Calculated properties

Task: estimate the r²SCAN+rVV10 result for chalcopyrite MgGeSb2.
Answer: total magnetic moment per atom 0.00 μB per atom

Q: What does r²SCAN+rVV10 give for Y3Si6N11 [P4bm]?
A: The total magnetic moment per atom is 0.00 μB per atom.

Q: What does r2SCAN meta-GGA give for magnesium orthovanadate [C2/m]?
A: The total magnetic moment per atom is 0.00 μB per atom.

Q: What does r2SCAN meta-GGA give for the zirconium niobium boride Zr2NbB6 [P6/mmm]?
A: The total magnetic moment per atom is 0.00 μB per atom.